Simulation summary

triclinic CsRbCd2SbAs in P1 by PET-OMAD-S (machine-learned potential) → VRH shear modulus G 12.25 GPa, Young's modulus (Voigt–Reuss–Hill average) 30.56 GPa, ω_max(Γ) of the simulation cell 154.6 cm-1, ΔE relative to the Imm2 configuration 0.521 meV/atom, Hill-averaged Poisson ratio 0.247, vL (polycrystal) 2.569 km/s
rhombohedral InCoS2 in R-3m, keeping the AuCoS2 lattice by DFT-PBEsol (remark: doubtful: a control may not isolate what it is meant to, or may not be quite as described) → VRH shear modulus G 33.22 GPa, Young's modulus (Voigt–Reuss–Hill average) 92.34 GPa, C44 12.28 GPa